According to binary-encounter-Bethe (BEB) theory on Hartree-Fock orbitals with an ωB97M-V threshold, gaseous LaCl2(NEt2) (name: dichloro(diethylamido)lanthanum) (remark: not checked against measurements) has a total electron-impact ionization cross section at 10 eV of 0.345 Å², a total electron-impact ionization cross section at 12 eV of 0.906 Å², a total electron-impact ionization cross section at 15 eV of 3.69 Å², a total electron-impact ionization cross section at 20 eV of 9.07 Å², a total electron-impact ionization cross section at 30 eV of 16.4 Å² and a total electron-impact ionization cross section at 50 eV of 22.7 Å².
At the DFT (r2SCAN) level, an In atom (bonded to 6 O at 2.10 to 2.30 Å) in a-In–Ga–Zn–O with cation ratio In:Ga:Zn = 2:3:1 (defect-free, quenched sample 5) (remark: such values missed their lab check, which had only other elements; a learned potential made the glass) shows a quadrupole coupling C_Q of ¹¹⁵In of 225 MHz and a field-gradient asymmetry η of 0.78.
According to DFT (r2SCAN), a Ga atom (bonded to 4 O; 2.71 Å from the defect) at an O vacancy holding one H (charge +1; as H on metal; the missing O was bonded to 3 Ga; nearest metals Ga at 1.6 Å, Ga at 2.2 Å, Ga at 2.7 Å, Zn at 3.2 Å and Ga at 3.5 Å) in amorphous Ga-Zn oxide (Ga:Zn = 2:1) (remark: such values missed their lab check; a learned potential made the glass) has a quadrupole coupling C_Q of ⁷¹Ga of 41.3 MHz and a field-gradient asymmetry η of 0.38.
According to r2SCAN+rVV10//rev-vdW-DF2, CH3CHCH2 on a C54 TiSi2(131) surface terminated by both Si and Ti atoms (indexed with a < b < c) (remark: the same calculation in rev-vdW-DF2 missed its lab check) has an adsorption energy (negative if bound) of -1.44 eV and a formation energy (against CH4(g) and H2(g)) of 1.73 eV.
According to r2SCAN+rVV10, hexagonal WS2 (P6_3/mmc) (2H polytype, in tension along [10-10], other stresses relaxed) (remark: on a k-mesh that may miss the band edges) has a calculated band gap (at 0% tensile strain) of 1.15 eV, a calculated band gap (at 1% tensile strain) of 1.13 eV, a calculated band gap (at 2.5% tensile strain) of 1.11 eV, a calculated band gap (at 5% tensile strain) of 0.90 eV, a calculated band gap (at 7.5% tensile strain) of 0.73 eV and a calculated band gap (at 10% tensile strain) of 0.60 eV.
According to LAK on r2SCAN geometries, an O atom (bonded to 2 In and 1 Ga; 2.38 Å from the defect) at interstitial H (charge -1; as a hydroxyl; nearest metals In at 2.6 Å, In at 2.7 Å, In at 2.7 Å, In at 2.7 Å and In at 2.7 Å) in amorphous In-Ga-Zn oxide (In:Ga:Zn = 4:1:1) (remark: such values missed their lab check; a learned potential made the glass; the structure isn't a minimum in HSE06; it may ionize in a larger cell; metals trap two of the electrons, and in HSE06 such forms are almost never as stable as charge +1) has a quadrupole coupling C_Q of ¹⁷O of 4.42 MHz.
According to rev-vdW-DF2, the band of the symmetric Ru-F stretch of F bonded to three Ru (one mode per cell) at the reacting site after the step WF6 → WF5* + F* on Ru(0001) (clean) (1.0 nm² cell) (remark: the product may have lower forms) has a mean length of the stretching bonds of 2.255 Å.
At the HSE06 on r2SCAN geometries level, Ru interstitial in a-Ge2As3Se5 (charge -1, Fermi level at mid-gap, mean over cells' lowest sites) (remark: not checked against measurements; a learned potential made the glass; the guest binds to a flaw of the glass in some cells; the glass settled further in some cells) shows a solution energy (against a free Ru atom) of -5.32 eV.
At the DFT (r2SCAN) level, an isolated 3.07 nm thick (100) slab of cubic CoSi (P2_13) (56 atomic layers, both faces Co/Si-terminated and cut 1.32 Å above the next Co/Si layer, 300 K, current along the less conductive in-plane <100> axis, by projection on atomic spheres) (remark: magnetic here, unlike the bulk, perhaps spuriously; functionals differ widely on its moments) shows a share of the ballistic conductance (layer 37 from the top, Si) of 0.1 %, a share of the ballistic conductance (layer 38 from the top, Co) of 2.2 %, a share of the ballistic conductance (layer 39 from the top, Co) of 2.7 %, a share of the ballistic conductance (layer 40 from the top, Si) of 0.1 %, a share of the ballistic conductance (layer 41 from the top, Si) of 0.2 % and a share of the ballistic conductance (layer 42 from the top, Co) of 3.2 %.
At the ωB97M-V//PBE0-D3(BJ) level, the gas-phase reaction ScCl3(py) → ScCl3 + pyridine (py: pyridine) (remark: not checked against measurements) shows a Gibbs energy of reaction at 700 K and 1 bar of 54 kJ/mol.
According to r2SCAN ΔSCF on HSE06 geometries, a Hf atom (bonded to 6 O at 2.03 to 2.15 Å; 2.3 Å from the defect's centre; 6.2 Å into the monoclinic HfO2 from the other interface) at an O vacancy (charge +2; 5.9 Å into the monoclinic HfO2 from the interface) in a stack of monoclinic HfO2(001) on amorphous SiO2 (remark: atoms' shifts narrowly missed their lab check; one small model of the interface; the frozen core made Hf's shifts 21% too large in test molecules) has a core-level Hf 4f binding-energy shift (relative to the same atom without the defect) of 0.48 eV.
According to DFT (r2SCAN), selenium solute at the Σ9 (114)[1-10] coincidence-site-lattice symmetric tilt boundary in bcc molybdenum (one solute atom per 0.84 nm²) (remark: this method missed its lab check) has a segregation energy from a substitutional site in bulk Mo (negative if bound) (most stable site) of -1.84 eV.
According to rev-vdW-DF2 on r2SCAN+rVV10 geometries, the reaction P=O + H2 → P(H)-OH of one molecule with one P=O bond in phosphosilicate glass (PSG) with P:Si = 1:8 (Si32P4O74 model) (at one 1.45 Å bond picked as typical, with the attacked P bonded to O at 1.45, O at 1.57, O at 1.57 and O at 1.58 Å, and the double bond's O to 1 P) (remark: the same calculation in r2SCAN+rVV10 missed its lab check on reaction energies; the glass is a bond-switching model) has a reaction energy (from the free gas and the empty glass, negative if favourable) of 0.76 eV.
At the LAK ΔSCF on r2SCAN geometries level, a Zn atom (neighbours O at 1.97, 1.99 and 2.02 Å; H at 1.66 Å; nearest metal Zn at 3.02 Å; 1.66 Å from the defect) at an O vacancy holding one H (charge -1; as H on metal; the missing O was bonded to 2 In and 2 Zn; nearest metals In at 1.7 Å, Zn at 1.9 Å, In at 2.1 Å, Zn at 2.4 Å and Ga at 3.4 Å) in InGaZnO4 (amorphous, quench rate = 3 K/ps) (remark: not checked against measurements; a learned potential made the glass; it may ionize in a larger cell; metals trap two of the electrons, and in HSE06 such forms are almost never as stable as charge +1; without the cell's charged background, about 0.2 eV higher per unit of positive charge) shows a core-level Zn 2p binding-energy shift (relative to its element's mean in the defect-free film) of 0.06 eV.
At the DFT (PBEsol) level, zinc-blende-type Al0.67Sc0.33N alloyed with Zn and Hf at cation fractions of 8.33% and 8.33%, respectively (stress-free, one quasi-random Al24Sc16Hf4Zn4N48 cell) (remark: not checked against measurements) shows a lattice constant a of 4.594 Å.
According to rev-vdW-DF2, the reaction MoH2Cp2* → MoHCp2* + H* on Si-terminated tetragonal MoSi2(112) precovered with 4.8 I per nm² (1.65 nm² cell) (remark: the surface itself rearranges; the layer rearranges into a higher form than its reference, and a lower one may exist) has a Mo-H distance in the transition state (breaking bond) of 2.23 Å, a magnitude of the transition state's imaginary frequency (rigid slab) of 726 cm-1, a net Bader charge on the adsorbate in the transition state of 0.27 e and a zero-point correction to the forward barrier of -0.10 eV.